Computed values

## rhombohedral Ca₂RuAl₃ (R3̄m, #166)
r2SCAN meta-GGA results
magnitude of C_Q(Ru): 5.19 MHz
position of the highest-frequency peak in the ruthenium NQR spectrum: 1.56 MHz
EFG V_zz (Al): -2.77 ×10²¹ V/m²
Al quadrupolar asymmetry parameter η_Q: 0.06
magnitude of C_Q(Al): 9.83 MHz
position of the highest-frequency peak in the aluminum NQR spectrum: 2.95 MHz